Calculated properties

MgNiO2 (Pmmm, no. 47) / LDA / largest spin moment on one atom 1.213 μB